Computed values

r2SCAN+rVV10 gives layered hexagonal (held flat) AlN with Ca on 8.33% of the cation sites and Si on 8.33% of the cation sites (clamped to the wurtzite phase's (0001) plane at -1% biaxial strain, one quasi-random Al40Ca4Si4N48 cell) a N effective coordination number of 3.2 and an average bond length of N of 1.799 Å. r2SCAN+rVV10 predicts that Gd-doped wurtzite Ga0.75Sc0.25N with Gd on 2.08% of cation sites (zero stress, one Ga35Sc12GdN48 special quasirandom structure (SQS)) has a N effective coordination number of 3.9 and an average bond length of N of 1.983 Å. r2SCAN+rVV10 predicts that cubic rocksalt (B1) Al0.67Sc0.33N doped with titanium on 18.8% of the cation sites, charge-balanced by vacancies on 6.25% of the cation sites (zero stress, one Al20Sc16Ti9N48 special quasirandom structure (SQS)) has a N effective coordination number of 5.3 and an average bond length of N of 2.096 Å. r2SCAN+rVV10 predicts that wurtzite-type GaN with lithium substituted on 12.5% and hafnium on 25% of the cation sites (zero stress, one Ga30Hf12Li6N48 special quasirandom structure (SQS)) has a N effective coordination number of 3.9 and an average bond length of N of 1.989 Å. r2SCAN+rVV10 gives wurtzite-type AlN with zinc substituted on 12.5% and zirconium on 12.5% of the cation sites (zero stress, one Al36Zn6Zr6N48 special quasirandom structure (SQS)) a N effective coordination number of 3.8 and an average bond length of N of 1.924 Å. r2SCAN+rVV10 gives zinc blende GaN co-doped with 16.7% Zn and 16.7% Hf on the cation sites (zero stress, one Ga32Zn8Hf8N48 special quasirandom structure (SQS)) a N effective coordination number of 3.9 and an average bond length of N of 1.979 Å. r2SCAN+rVV10 predicts that wurtzite GaN with Ca on 16.7% of the cation sites and Sn on 16.7% of the cation sites (stress-free, one quasi-random Ga32Ca8Sn8N48 cell) has a N effective coordination number of 3.6 and an average bond length of N of 1.994 Å. r2SCAN+rVV10 gives Ca+Si co-substituted rocksalt AlN (cation-site fractions: 16.7% Ca, 16.7% Si) (zero stress, one Al32Ca8Si8N48 special quasirandom structure (SQS)) a N effective coordination number of 4.0 and an average bond length of N of 1.957 Å.